Within r2SCAN, a (101)-oriented surface of tetragonal Nb$_{5}$Ga$_{3}$ in I4/mcm, tetragonal (11.3 Å thick film) is found to have a surface energy per unit area of 2.26 J m-2.
Within HSE06, hexagonal Li$_{2}$Ba$_{2}$SbBi in P$\bar{6}$m2, hexagonal is found to have a theoretical band gap of 1.18 eV.